crystal & space group & system & theory & remark & result \\
\hline
amorphous Si2N2O surface with 1.7 NH2/nm², 3.4 OH/nm² and 3.4 NH/nm² & - & etch step (*NH)(*O)SiF2 + HF(g) + HF(g) → (*O)SiF3···*NH2 + HF(g) (HF adding across the Si-N back bond, with a second HF as the proton's relay; once the site has reacted with 1 HF), at the Si that starts bonded to F at 1.58, F at 1.60, O at 1.62 and N at 1.68 Å, 1.18 nm² cell & r2SCAN+rVV10 & one patch of a glass that a learned potential made; one site of one small amorphous model; the surface is metastable, as it has a lower form; so low a frequency is only rough & lower bound on the magnitude of the TS imaginary frequency 85 cm⁻¹ \\
low-k organosilicate glass (SiCOH) with a 1:3 CH3:Si ratio (Si30C10O55H30 supercell) & - & one CO2 molecule, at one cell's bottleneck, centred 2.33 Å from the nearest atom of the undisturbed glass, closest contact O to H 2.23 Å & PBE0-D3(BJ) on r2SCAN+rVV10 geometries & not checked against measurements; the glass is a bond-switching model & permeation activation energy E_P (maximum along the most favorable pathway through the glass, measured from the free gas) -0.08 eV; migration barrier from the lowest-energy site to the highest saddle point on the most favorable path through the glass 0.25 eV \\
gas-phase reaction Cu(nacnac)(SMe2) → Cu(nacnac) + Me2S & - & nacnac: N,N'-dimethyl-2,4-pentanediiminato & a collision-limit estimate on r2SCAN-D4//PBE0-D3(BJ) & not checked against measurements & upper-bound log10 k(p→∞) at 200 °C, with k in s⁻¹ 5.6; upper-bound log10 k(p→∞) at 300 °C, with k in s⁻¹ 7.8; upper-bound log10 k(p→∞) at 400 °C, with k in s⁻¹ 9.3 \\
wurtzite ZnO & P63mc & As on O's site & DD-RSH-CAM & - & As–Zn nearest-neighbour bond length for charge -1 2.27 angstrom; As displacement from the ideal lattice site, charge state -1 0.07 angstrom \\
Cu substituting for Ru at the Σ5 (310)[001] symmetric tilt grain boundary in CsCl-type RuAl & - & 1.18 solute atoms per nm² & DFT (PBEsol) & not checked against measurements; the solute's site lies off the boundary plane; the functionals disagree on the sign & energy of segregation from the same kind of site in bulk RuAl to the most stable site (negative if bound) 0.00 eV \\
polar orthorhombic (Pca21) Hf0.5Zr0.5O2 with Sr on 3.12% of the cation sites and compensating vacancies on 1.56% of the O sites & - & (111) film at +3% biaxial strain, one quasi-random Zr16Hf15SrO63 cell, single domain, axis 1 the long one and 3 along the polarization as counted from fluorite & r2SCAN+rVV10 & not checked against measurements & piezoelectric stress constant e31 -2.67 C m⁻²; piezoelectric stress constant e32 -2.33 C m⁻²; piezoelectric stress constant e15 -0.43 C m⁻²; piezoelectric stress constant e24 0.75 C m⁻² \\
a-HfO2 with an OH site density of 6.7 sites/nm² & - & reaction Hf(NEtMe)4 → HfC12H32N4(H)* (in which the surface's O-H bond parts, with what it took from the surface in brackets; Hf(NEtMe)4 = tetrakis(ethylmethylamido)hafnium) at a full inhibitor layer of butanethiol (bound by BuSH + OH* → C4H9S* + H2O; 3.3 per nm²), 1.19 nm² cell, gas at 10 Pa & transition-state theory on optB88-vdW//r2SCAN+rVV10 & not checked against measurements; from a constrained structure, not a true saddle; one patch of a glass that a learned potential made; the top may be a constrained point on the way into the layer; with estimated vibrations & Arrhenius activation energy E_a with the adsorbed state as initial state, T = 250 °C 0.59 eV; decadic logarithm of the rate coefficient in s⁻¹ for reaction out of the adsorbed state at 250 °C 3.7; log10 of the back-reaction rate constant in s⁻¹ at 250 °C 1.7; log10 of the forward rate per site in s⁻¹ at 250 °C, ignoring the reverse reaction -2.4 \\
low-density amorphous InGaZnO4 (5.24 g/cm³) & - & O atom (bonded to 2 Ga and 1 Zn at 1.85 to 1.99 Å), defect-free, quenched sample 8 & r2SCAN meta-GGA & such values missed their lab check; a learned potential made the glass & oxygen-17 quadrupolar coupling C_Q 3.97 MHz; electric field gradient asymmetry parameter 0.87 \\
gaseous Ti(O)H2 & - & name: dihydridooxotitanium & ωB97M-V//ωB97X-D3(BJ) & not checked against measurements; unsure, as CCSD(T) disagrees & adiabatic ionisation energy to the rearranged cation 7.00 eV \\
V_O near the a-Al2O3/β-Ga2O3(-201) interface & - & 0.7 Å into the amorphous Al2O3 from interface 2, at a site bonded to 2 Al + 2 Ga & HISS & one site in one model; a metastable level in HSE06; a lower structure may be missing; the same calculation in HSE06 missed its lab check & charge transition level (CTL) +2/+1 with the β-Ga2O3 VBM set to zero 4.67 eV \\
AlH(CH3)2Cl* + Ir(CO)3* → Al(CH3)2Cl* + IrH(CO)3* on IrAl(110) (Al/Ir termination) & - & - & harmonic transition-state theory on r2SCAN+rVV10//rev-vdW-DF2 & the same calculation in rev-vdW-DF2 missed its lab check on barriers; a bond is so stretched that an adsorbate may be little more than its pieces & common logarithm of the rate constant of the forward reaction in s⁻¹ per site, at 200 °C and unit coverages 1.3; common logarithm of the rate constant of the forward reaction in s⁻¹ per site, at 300 °C and unit coverages 3.3; common logarithm of the rate constant of the forward reaction in s⁻¹ per site, at 400 °C and unit coverages 4.7 \\
oxygen-vacancy–hydrogen complex near the amorphous SiO2/amorphous InGaZnO4 interface (model no. 2) & - & 0.5 Å into the amorphous SiO2 from interface 2 & r2SCAN meta-GGA & one site in one model; includes a wider rearrangement of the stack; not checked against measurements & detachment energy of hydrogen as a free atom when the Fermi level lies at the conduction band edge of amorphous InGaZnO4 3.30 eV \\
bilayer of α-In2Se3-type In2S3 (fourfold side down) with its upper layer shifted 1/6 of the cell's long diagonal from AbBcA AbBcA stacking & - & sites lettered from the bottom, anions in capitals, AbBcA BcCaB is at 1/3 & r2SCAN+rVV10 & not checked against measurements; rough, as the gap is nearly or fully closed; a layer's own planes slip at some shifts, so it may keep its form only by symmetry & energy relative to AbBcA BcCaB stacking 52.22 meV per unit cell; interlayer spacing d (between the facing atomic planes) 3.337 angstrom; potential step ΔV (upper minus lower vacuum) -3146.9 mV \\
an N dangling bond (backed by two Si) near the interface of Si4O5N2 on Si(001) & - & 3.7 Å into the amorphous Si4O5N2 from interface 2, total charge 0, reaction: N-H + H′2 → N-H′ + HH′ & RPBE + transition-state theory with a kT/h prefactor & one path at one site in one model; not checked against measurements & log10 of the zero-point-energy-corrected forward reaction frequency in Hz (s⁻¹) at 125 °C -28.2; log10 of the zero-point-energy-corrected forward reaction frequency in Hz (s⁻¹) at 400 °C -11.2; log10(k_reverse [s⁻¹]) at 125 °C, incl. ZPE -24.3; log10(k_reverse [s⁻¹]) at 400 °C, incl. ZPE -8.9 \\
AsHBr⁺ formation from gas-phase AsH2Br (e⁻ + AsH2Br → AsHBr⁺ + H + 2e⁻) & - & - & ωB97M-V//ωB97X-D3(BJ) & not checked against measurements & thermochemical threshold at 0 K 11.65 eV \\
3C-SiC & No. 216 & Be substitutional on C (Be_C), neutral, 2 unpaired electrons, 1e20 defects/cm³ & r2SCAN + T-matrix and Boltzmann transport & this method missed its lab check; leaves out scattering by the defect's spin or reorientation; may not be converged in the phonon mesh & lattice thermal conductivity at 300 K with defect scattering from the mass difference only 502 W/m-K; phonon thermal conductivity at 300 K with defect-induced force-constant changes but no mass difference 174 W/m-K \\
N interstitial at the (011) twin boundary in MnP-type NiSi & - & most stable site, one solute atom per 0.66 nm² & r2SCAN meta-GGA & - & nearest Si neighbour distance from the N solute 1.73 angstrom; nearest Ni neighbour distance from the N solute 1.92 angstrom; Bader charge of the N solute -1.94 e; Voronoi volume of the N solute 8.7 Å^3 \\
gas-phase reaction MoCl5(NCO) → MoCl5 + NCO & - & - & ωB97M-V//PBE0-D3(BJ) & not checked against measurements; unsure, as CCSD(T) disagrees & bond-breaking enthalpy at 298 K 121.5 kJ mol⁻¹; ΔG (298 K, 1 bar) 70 kJ mol⁻¹; ΔG (500 K, 1 bar) 34 kJ mol⁻¹; ΔG (700 K, 1 bar) -3 kJ mol⁻¹ \\
transition state for the gas-phase addition reaction WO2Cl2 + HI → WO(OH)Cl2I & - & singlet path & ωB97X-D3(BJ) & - & interatomic distance R(H-I) of the cleaving bond 1.85 angstrom; Mayer bond index of the breaking H···I bond 0.57; W-I distance (forming bond) 3.13 angstrom; Mayer bond order of the incipient W···I bond 0.43; H-O distance (forming bond) 1.28 angstrom; Mayer bond order of the incipient H···O bond 0.35 \\
one Ni atom on free-standing monolayer h-BN with a divacancy & - & - & RPBE on r2SCAN+rVV10 geometries & not checked against measurements; leaving the opening costs more & activation energy for penetration of the sheet from the site where it lands 0.41 eV \\
extra Al atom in OSG (SiCOH) with a CH3:Si ratio of 1:3 & - & Fermi level at mid-gap & DD-PBE0 on r2SCAN geometries & not checked against measurements; the glass is a bond-switching model & equilibrium charge state 1 e \\
HfSiO4 & I41/amd & vacancy of Hf next to interstitial H, charge 0, spin 1/2, about C1 symmetry, nucleus: Si with 4 O at 1.60 to 1.70 Å, 1.7 Å from the atom with the most spin & DD-PBE0 on HSE06 geometries & this charge is never the stable one & Voronoi spin population of the atom -0.005 electrons \\
gaseous TiBr2 & - & name: titanium dibromide & binary-encounter-Bethe (BEB) theory on Hartree-Fock orbitals with an ωB97M-V threshold & not checked against measurements; Hartree-Fock's electronic state may differ from DFT's & σ_ion (total, electron impact, 70 eV) 11.6 Å²; σ_ion (total, electron impact, 100 eV) 10.9 Å²; σ_ion (total, electron impact, 200 eV) 8.29 Å²; σ_ion (total, electron impact, 500 eV) 4.75 Å²; σ_ion (total, electron impact, 1000 eV) 2.85 Å² \\
Mg/Zr co-doped rocksalt GaN with 12.5% Mg and 12.5% Zr on the cation sites & - & stress-free, one quasi-random Ga36Mg6Zr6N48 cell & HSE06 on r2SCAN+rVV10 geometries & the same calculation in r2SCAN+rVV10 missed its lab check & ΔE relative to wurtzite 554.3 meV per formula unit \\
AlHI2(a) → AlI2(a) + H(a) on NiAl(110)-Al/Ni & - & - & rev-vdW-DF2 & this method puts whole depositions too far uphill & reaction energy with each species adsorbed separately -0.12 eV \\
H adsorbed on clean InP(110), coverage 16.3 nm⁻² & - & removal of one surface atom as InH(g), 1.47 nm² cell & r2SCAN+rVV10 & not checked against measurements; a rebuilt layer, which a real surface needn't reach; an upper bound & energy required for removal at the least strongly held site found, any ligands being taken from the surface 2.76 eV \\
bare Pt(111) & - & reaction C5H14NSi* + H2O → SiMe3(NMe2) + OH* at a full inhibitor layer of (dimethylamino)trimethylsilane (bound by SiMe3(NMe2) → SiC5H14N* + ½ H2; 1.8 per nm²), 1.67 nm² cell & rev-vdW-DF2//r2SCAN+rVV10 & r2SCAN+rVV10 missed its lab check on layers' densities and losses & activation energy from the adsorbed state 1.46 eV; transition-state energy referenced to the reactants at infinite separation 1.16 eV; ΔE_rxn (separated reactants → adsorbed products) 0.54 eV; reaction energy between isolated reactants and isolated products 1.47 eV; gaseous product desorption energy 0.94 eV \\
amorphous SiO2 with 2.1 OSiMe3/nm² and 2.1 OH/nm² & - & band of the antisymmetric Si-O stretch of OH bonded to Si (mixed with the motion of the slab's own bonds; one mode per cell), 1.5 nm² cell & rev-vdW-DF2 & not checked against measurements; one small patch, and a learned potential made the glass & IR intensity per cell from the dynamic dipole normal to the surface 4.7 km/mol \\
Ga2O3 with an amorphous structure & - & Ga atom (neighbours O at 1.91, 1.91, 1.93 and 2.00 Å; nearest metal Ga at 2.92 Å; 1.89 Å from the defect) with the most spin in its sphere at an O vacancy (charge +1; the missing O was bonded to 3 Ga; nearest metals Ga at 1.7 Å, Ga at 1.9 Å, Ga at 2.4 Å, Ga at 3.3 Å and Ga at 3.6 Å) & r2SCAN meta-GGA & a learned potential made the glass; this form is never the stable one in HSE06 & spin-up minus spin-down s-electron count in the atomic PAW sphere 0.058 electrons; p-orbital spin population in the atom's PAW sphere 0.053 electrons; l = 2 spin population in the atom's PAW augmentation sphere 0.010 electrons \\
AsH2⁺ formation from gas-phase AsH3 (e⁻ + AsH3 → AsH2⁺ + H + 2e⁻) & - & - & PBE0-D3(BJ)//ωB97X-D3(BJ) & - & thermochemical threshold at 0 K 12.53 eV \\
wurtzite AlN with Sr on 12.5% of the cation sites and Sn on 12.5% of the cation sites & - & stress-free, one quasi-random Al36Sr6Sn6N48 cell & r2SCAN+rVV10 & - & longitudinal acoustic velocity along c (open circuit) 8.54 km/s \\
amorphous indium gallium zinc oxide with an atomic ratio of In:Ga:Zn = 2:1:2 & - & O atom (bonded to 1 In and 2 Ga at 1.83 to 2.37 Å), defect-free, quenched sample 3 & r2SCAN with semicore states & such values missed their lab check; a learned potential made the glass & oxygen-17 quadrupolar coupling C_Q 5.61 MHz \\